First-principles data

LDA gives Te_{S} (site 3 of 3) in Cd5ZnS5Se in R3, no. 146 (site fraction 1/10) a computed widest gap near the Fermi level of 0.523 eV and a computed gap between filled and empty levels of 0.523 eV.